Simulation summary

PBE+D3(BJ) predicts that orthorhombic Cu₃PAs (space group Pmm2, No. 25) has a ΔHf of 0.1 eV per atom.